Ca₂AgSi₃ (calcium silver silicide) (Fmmm) was studied in r²SCAN, where its interband part of Im ε(ω) at a photon energy of 3 eV equals 14 and its interband part of Im ε(ω) at a photon energy of 5 eV equals 7.3.
Within r²SCAN, the La-Mg-Ni compound LaMg₄Ni (Pmma) is found to have an interband part of Im ε(ω) at a photon energy of 0.5 eV of 63, an interband part of Im ε(ω) at a photon energy of 0.75 eV of 47, an interband part of Im ε(ω) at a photon energy of 1 eV of 36, an interband part of Im ε(ω) at a photon energy of 1.25 eV of 31, an interband part of Im ε(ω) at a photon energy of 1.5 eV of 26 and an interband part of Im ε(ω) at a photon energy of 2 eV of 17.